Calculated properties

AuBiNCl in R3m by rev-vdW-DF2 => volume per atom 20 Å³ per atom
Ge2Si5 in Cm, no. 8, at 1 GPa by MACE-MPA-0 (machine-learned potential) => volume per atom 21 Å³ per atom